When the etch step (*O)3Si(OH) + HF(g) + H2O(g) → (*O)2SiF(OH) + *OH + H2O(g) (HF breaking the Si-O back bond, with H2O as the proton's relay) on a-SiO2 with 4.1 OH/nm² (Si site with initial Si–O bond lengths of 1.59, 1.61, 1.64 and 1.65 Å, cell area 1.45 nm²) is calculated with r2SCAN+rVV10 (remark: one patch of a glass that a learned potential made; one site of one small amorphous model; the surface is metastable, as it has a lower form), the length of the new Si-F bond in the product is 1.58 Å and the length of the new O-H bond in the product is 0.97 Å. We ran r2SCAN+rVV10 on the etch step (*Si)2(*SiH)Si(CH3) + HF(g) → (*Si)2SiF(CH3) + *SiH2 (HF breaking the Si-Si dimer bond) on (2×1)-reconstructed Si(100) surface with each dimer atom capped by a single H (1.18 nm² slab model) and found that its length of the new Si-F bond in the product is 1.62 Å and its length of the new Si-H bond in the product is 1.48 Å.